First-principles data

When LiAgZn2F8 (Cmmm) is calculated with r2SCAN meta-GGA, the electron mass (along a) is 2.9 m_e and the electron mass (along c) is 3.4 m_e.

We ran r2SCAN meta-GGA on Rb2Zn(N3)4 (Pca21) and found that its electron mass (along b) is 1.9 m_e and its electron mass (along c) is 17 m_e.

When Ba2Pt(OH)8 (Pbca) is calculated with r2SCAN meta-GGA, the electron mass (along c) is 1.3 m_e, the electron mass (along b) is 1.5 m_e and the electron mass (along a) is 2.1 m_e.

When KGeNbO5 (C2/c) is calculated with r2SCAN meta-GGA, the electron mass (at 2° from c) is 0.61 m_e, the electron mass (along b) is 1.9 m_e and the electron mass (at 2° from the normal to the bc plane) is 3.3 m_e.

When Rb2BaCr2O8 (R-3m) is calculated with r2SCAN meta-GGA, the electron mass (in the ab plane) is 4.7 m_e and the electron mass (along c) is 4.4 m_e.

When Rb2CuCl5 (I4mm) is calculated with r2SCAN+rVV10, the electron mass (in the ab plane) is 5.2 m_e.

We ran r2SCAN meta-GGA on CaLa2RhO6 (P21/c) and found that its electron mass (at 18° from the normal to the bc plane) is 14 m_e, its electron mass (at 18° from c) is 22 m_e and its electron mass (along b) is 23 m_e.

When C13H9BrN4 (Cc, #9) is calculated with r2SCAN+rVV10, the electron mass (at 5° from [101]) is 2.4 m_e, the electron mass (along b) is 10 m_e and the electron mass (along [10−1]) is 19 m_e.

When Bi1 Ga1 O6 Sr3 (P21/c, #14) is calculated with r2SCAN meta-GGA, the electron mass (at 2° from a) is 0.35 m_e and the electron mass (at 2° from the normal to the ab plane) is 6.2 m_e.

We ran r2SCAN+rVV10 on KYGe2Br8 (P-1) and found that its electron mass (at 3° from [1−10]) is 0.54 m_e, its electron mass (at 7° from [11−1]) is 0.90 m_e and its electron mass (at 8° from [111]) is 4.1 m_e.

When C8H4O8Pb2 (P-1, #2) is calculated with r2SCAN+rVV10, the electron mass (at 14° from [11−1]) is 1.4 m_e, the electron mass (at 21° from [101]) is 2.3 m_e and the electron mass (at 20° from [1−1−1]) is 5.3 m_e.

When Ag5 B1 F8 (I-4, #82) is calculated with r2SCAN meta-GGA, the electron mass (in the ab plane) is 0.56 m_e and the electron mass (along c) is 0.47 m_e.

When Cl3 Rb1 Sr1 (Pnma, #62) is calculated with r2SCAN+rVV10, the electron mass (along a) is 0.43 m_e, the electron mass (along c) is 0.43 m_e and the electron mass (along b) is 0.44 m_e.

When C8H4KNO2 (P21/c) is calculated with r2SCAN+rVV10, the electron mass (along a) is 2.7 m_e and the electron mass (along b) is 12 m_e.

When Ca6Cr2N6H (R-3) is calculated with r2SCAN meta-GGA, the electron mass (in the ab plane) is 3.5 m_e and the electron mass (along c) is 3.5 m_e.

We ran r2SCAN+rVV10 on As8 Ca5 (C2/m, #12) and found that its electron mass (along b) is 0.32 m_e, its electron mass (at 8° from the normal to the bc plane) is 0.34 m_e and its electron mass (at 8° from c) is 1.2 m_e.

We ran r2SCAN+rVV10 on C4H12Cu2F4N2O4 (C2/c, #15) and found that its electron mass (along b) is 22 m_e.

We ran r2SCAN meta-GGA on H3 I1 Sr2 (P-3m1, #164) and found that its electron mass (in the ab plane) is 0.85 m_e and its electron mass (along c) is 0.43 m_e.

When Cr1 Cs2 S4 V1 (Fddd, #70) is calculated with r2SCAN+rVV10, the electron mass (along b) is 4.4 m_e, the electron mass (along a) is 4.5 m_e and the electron mass (along c) is 6.9 m_e.

When Ca1 Gd2 Te4 (P2/m, #10) is calculated with r2SCAN+rVV10, the electron mass (along b) is 0.29 m_e, the electron mass (along [101]) is 0.31 m_e and the electron mass (along [10−1]) is 2.5 m_e.

When K2 Pt1 S2 (Immm, #71) is calculated with r2SCAN meta-GGA, the electron mass (along a) is 0.36 m_e, the electron mass (along b) is 0.68 m_e and the electron mass (along c) is 30 m_e.

When C9H7Br2NO2 (Cc, #9) is calculated with r2SCAN+rVV10, the electron mass (along b) is 2.2 m_e, the electron mass (at 16° from c) is 15 m_e and the electron mass (at 16° from the normal to the bc plane) is 40 m_e.

We ran r2SCAN meta-GGA on Tl3SrZn2F9 (P-3m1) and found that its electron mass (in the ab plane) is 0.52 m_e and its electron mass (along c) is 0.50 m_e.

When B36 C1 Ca3 Si9 (R3m, #160) is calculated with r2SCAN meta-GGA, the electron mass (in the ab plane) is 0.46 m_e and the electron mass (along c) is 2.9 m_e.

We ran r2SCAN+U+rVV10 on Cl3 In1 Mn1 (C2/m, #12) and found that its electron mass (along b) is 0.34 m_e, its electron mass (at 3° from a) is 14 m_e and its electron mass (at 3° from the normal to the ab plane) is 39 m_e.

We ran r2SCAN+U on Mn3 O6 Sr1 (Cc, #9) and found that its electron mass (at 2° from [101]) is 1.6 m_e, its electron mass (at 24° from [10−1]) is 4.4 m_e and its electron mass (along b) is 13 m_e.

We ran r2SCAN meta-GGA on B3 Be4 O9 Rb1 (Pnma, #62) and found that its electron mass (along c) is 0.51 m_e, its electron mass (along a) is 0.60 m_e and its electron mass (along b) is 0.65 m_e.

We ran r2SCAN+U+rVV10 on Cl7 Mo3 Se1 (Cm, #8) and found that its electron mass (at 2° from c) is 6.0 m_e and its electron mass (along b) is 12 m_e.

When Al1 S1 (P63/mmc, #194) is calculated with r2SCAN+rVV10, the electron mass (in the ab plane) is 0.52 m_e and the electron mass (along c) is 0.62 m_e.

When Cs1 H1 K1 P1 (P3m1, #156) is calculated with r2SCAN+rVV10, the electron mass (in the ab plane) is 0.29 m_e and the electron mass (along c) is 0.56 m_e.

We ran r2SCAN meta-GGA on O2 Sb2 Se1 (I4/mmm, #139) and found that its electron mass (in the ab plane) is 0.17 m_e and its electron mass (along c) is 0.37 m_e.

When CaFeZrNbO7 (Cc) is calculated with r2SCAN+U, the electron mass (along b) is 45 m_e.